{"compound": "dissociative electron attachment to gas-phase SeO₂F₂ yielding O⁻ and SeOF₂", "method": "CCSD(T)//ωB97X-D3(BJ)", "remark": "not checked against measurements", "0 K thermochemical limit for the reaction [eV]": 0.84}
{"compound": "gaseous Rh(NH3)", "system": "name: amminerhodium", "method": "r²SCAN-D4//ωB97X-D3(BJ)", "remark": "not checked against measurements; more diffuse functions might bind the anion more; the ion is at best metastable", "vertical detachment energy (VDE) of the anion [eV]": 0.42}
{"compound": "4H-carborundum", "system": "v(Si), 4H polytype, charge -1, spin 3/2, on the hexagonal site of Si, about C3v symmetry, nucleus: Si with 4 C at 1.88 to 1.89 Å, 4.74 Å from the atom with the most spin, mean of 3 alike", "method": "HSE", "spin density integrated over the atom's Voronoi cell [electrons]": -0.001}
{"compound": "dissociative attachment of a free electron to TeO₂F (gas phase, products TeOF⁻ and O)", "method": "r²SCAN-D4//ωB97X-D3(BJ)", "remark": "not checked against measurements", "0 K thermochemical limit for the reaction [eV]": 0.87}
{"compound": "a 3-atom Sn cluster on bare tetragonal W2N(001), of the β-Mo2N type", "system": "lowest heaped or upright form", "method": "GGA-PBEsol", "remark": "the program warned about an electronic state; the surface is metastable, as it has a lower form", "minimum intra-cluster Sn-Sn bond length [angstrom]": 2.64, "shortest distance to a surface N atom [angstrom]": 2.40, "Q_Bader of the cluster [e]": -0.11, "cluster net spin magnetic moment from Hirshfeld analysis [μB]": 1.0, "cluster–substrate binding energy excluding the relaxation of the detached cluster (positive = bound) [eV]": 2.36}
{"compound": "ZrAl", "space_group": "Cmcm", "system": "complex of one Zr atom on an Al site and one Al vacancy", "method": "RPBE", "remark": "the same calculation in r2SCAN missed its lab check on diffusion in compounds", "effective defect formation energy in the stoichiometric compound at 300 °C [eV]": 2.86}
{"compound": "α-cristobalite SiO2(101) with 4.9 single silanols per nm²", "system": "reaction O-Si(OEt)3* + H → O-Si(OEt)2(OCHMe)* + H2 (hydrogen abstraction by a radical; following O-H* + Si(OEt)4 → O-Si(OEt)3* + EtOH; the grafted Si is bonded to one O of the surface), 1.63 nm² cell", "method": "HSE06-D3(BJ)//r²SCAN+rVV10 with a ωB97M-V cluster correction", "remark": "not checked against measurements", "ΔE from infinitely separated reactants to infinitely separated products [eV]": -0.19, "energy of reaction with all products still adsorbed, relative to the isolated reactants [eV]": -0.24, "energy of desorption of the volatile reaction product [eV]": 0.05}
{"compound": "oxygen interstitial (O_i) in low-density amorphous InGaZnO₄, density 4.75 g/cc", "system": "at a site where it rests at charge 0 as a peroxide ion, with O bonded to Ga at 1.84 Å, and O bonded to Zn at 1.90 Å, In at 2.18 Å", "method": "HSE06 (relaxed in HSE06)", "remark": "a learned potential made the glass; not checked against measurements, and a related check on crystals missed; the RPA puts such levels lower in energy; one site in one model", "transition level ε(0/-2) measured down from the CBM [eV]": 0.96}
{"compound": "gas-phase reaction IrCp(CO)2 + NH3 → Ir(NH2)(CO)2 + CpH", "method": "ωB97M(2)//PBE0-D3(BJ)", "remark": "not checked against measurements; the saddle lies below the separated products; the barrier from the reactants' complex may be much higher", "enthalpy of activation at 298 K (one step, relative to separated reactants) [kJ mol⁻¹]": 129.8}
{"compound": "Mo(CH₂CHCHCH₂)₃(ads) → Mo(CH₂CHCHCH₂)₂(CH₂CHCCH₂)(ads) + H(ads) on the Mo(110) surface", "method": "harmonic transition-state theory on rev-vdW-DF2", "remark": "this method missed its lab check on barriers", "log10(k_f/s⁻¹) at 200 °C": 9.4, "log10(k_f/s⁻¹) at 300 °C": 10.2, "log10(k_f/s⁻¹) at 400 °C": 10.7, "log10 k_b (s⁻¹ per site, unit coverages) at 300 °C": 3.7, "log10 of the reaction probability per incident gas molecule at 300 °C": 0.0}
{"compound": "Si₀.₅Ge₀.₅(100)-(2×1) with its dimer atoms each bearing one H", "system": "etch step (*Ge)2(*SiH)GeH + HF(g) + HF(g) → (*Ge)2(*SiH)GeF + HF(g) + H2(g) (HF replacing H, with a second HF as the proton's relay), simulation cell with a 1.22 nm² cross-section parallel to the surface", "method": "transition-state theory on ωB97M-V//r²SCAN+rVV10", "remark": "r2SCAN+rVV10 missed its lab check on barriers; one random arrangement of the alloy", "log10 k_ads→TS (s⁻¹) at 25 °C, adsorbed state as reactant": -8.2, "log10 k_ads→TS (s⁻¹) at 250 °C, adsorbed state as reactant": 0.2, "log10 k_ads→TS (s⁻¹) at 600 °C, adsorbed state as reactant": 4.7}
{"compound": "the reaction Mo(CO)6(g) + 2 SiCl4(g) + 4 H2(g) → MoSi2(s) + 6 CO(g) + 8 HCl(g)", "method": "rev-vdW-DF2", "remark": "this method missed its lab check, putting depositions too far uphill", "electronic energy of reaction [eV]": 9.58, "Gibbs reaction energy at 200 °C, all gases at 1 bar each [eV]": 4.28, "Gibbs reaction energy at 300 °C, all gases at 1 bar each [eV]": 3.25, "Gibbs reaction energy at 400 °C, all gases at 1 bar each [eV]": 2.22}